Simulation summary

ordered BaSi0.25Ge1.75 (space group R3, no. 146) by DFT (r2SCAN) -> hole mass (harmonic mean over directions) 0.212 m_e, energy of mixing from BaSi2 and BaGe2 in the P4332 structure 1.319 meV/atom